DFT results

| crystal | space group | case | functional | remark | result |
|---|---|---|---|---|---|
| SnSi6C | Cm, #8 | (010) face, 9.1 Å thick layer | TPSS | doubtful: it includes the strain energy of another functional's geometry | surface energy per unit area 0.9 J/m^2 |
| CoPd2 | Immm, #71 | (001) face, 8.1 Å thick layer | BEEF-vdW | - | theoretical energy band gap 0.0 eV |
| Pb3SSe2 | C2/m, #12 | - | PBEsol | - | lattice constant a 7.392 angstrom; lattice parameter b 4.268 angstrom; length of lattice vector c 10.45 angstrom; mass per unit volume 8.174 g cm⁻³; mean NN distance 3.005 angstrom; average nearest-neighbor distance around Se (CN = 6) 3.044 angstrom |
| CdAl4SbAs3Se | Pm | - | r2SCAN | - | heat of formation -0.6 eV/atom |
| alpha-TeVO4 | - | (001) face, 6.0 Å thick layer | optPBE-vdW | - | maximum local spin moment 0.941 μB |
| ScIn3Ga2Al4N10 | C2, #5 | - | HSE06 | - | mean atomic volume 12 Å^3/atom |
| Ti2MoC3 | Pnma, #62 | - | HSE06 | - | theoretical energy band gap 0.0 eV |
| Zr8N3O2 | C2/m | (110) surface, 16.5 Å film | HISS | - | theoretical energy band gap 0.0 eV |
| VRh5 | Amm2, #38 | - | GAM | - | DOS near EF (about ±0.4 eV) 1.222 states/eV per atom |
| ScAlN2 | Pmc2_1, #26 | V_N^{0} (4-fold site), supercell size: 32 atoms, reference: pure elements | PET-OMat-S (machine-learned potential) | doubtful: it relaxed to a cell whose proportions differ from the given one's by over 8% | formation enthalpy 3.5 eV |
| InGaO2 | R-3m | (11-20) surface, 9.0 Å film | r2SCAN+D3(BJ)-ATM | - | CBM depth below vacuum 4.2 eV |
| L12 AgCu3 | - | (111) face, 6.4 Å thick layer | PBEsol | - | WF 4.9 eV |
| K2N2Cl | C2/m, #12 | (010) face, 12.6 Å thick layer | PBEsol | - | surface energy per unit area 0.2 J/m^2 |
| ScRu2Bi | - | film, in (110) orientation,, ~9 Å thick, outermost Ru replaced by Os | PBEsol | - | WF 4.1 eV |
| RbBr2Cl | Cm, #8 | (010) face, 7.7 Å thick layer | PBEsol | - | surface energy per unit area 0.1 J/m^2 |
| Nb2Co2Al | C2/m | - | PET-OMat-S (machine-learned potential) | - | mean atomic volume 15 Å^3/atom |
| Y2Pd2Au | P4/mbm, #127 | - | r2SCAN | - | lattice constant a 7.515 angstrom; length of lattice vector c 3.736 angstrom; mass per unit volume 9.249 g cm⁻³; mean NN distance 2.805 angstrom; shortest interatomic distance 2.740 angstrom |
| TiAl2 | I4/mmm, #139 | V_Al^{0}, supercell of 27 atoms | mBEEF | - | DOS near EF (about ±0.4 eV) 0.616 states/eV per atom |
| Y2SSeH2 | P-3m1, #164 | - | SG4 | - | mh* (harmonic average over directions) 0.213 m0 |
| Mg12CSe11 | R3, #146 | dopants on mutually distant sites | HSE06 | - | theoretical largest Eg near the Fermi energy 1.414 eV; theoretical energy gap between occupied and unoccupied states 0.018 eV; total magnetic moment per cell 4 μB; maximum local spin moment 1.254 μB |
| HfAuN | I4/mmm, #139 | (100) face, 7.7 Å thick layer | mBEEF | doubtful | DOS near EF (about ±0.2 eV) 0.349 states/eV per atom |
| Co3Zn2Ge2 | - | film, in (0001) orientation,, thickness: approx. 13 Å, indexing: ordered cell, substitution: Hg for outermost Zn | PBEsol | - | mean NN distance 2.430 angstrom; height difference Δz between the highest and lowest atoms 12.43 angstrom; nearest-neighbor distance between a substituted site and the rest of the film 2.739 angstrom |
| In3Te4 | R-3m, #166 | Au_In (site 2 of 2), 1 in every 12 substituted | rev-vdW-DF2 | doubtful: it includes the strain energy of another functional's geometry | substitution energy E_sub 1.1 eV |
| PtPd5GeSi2 | Amm2, #38 | (010) face, 16.7 Å thick layer | HSE12s | - | WF 4.7 eV |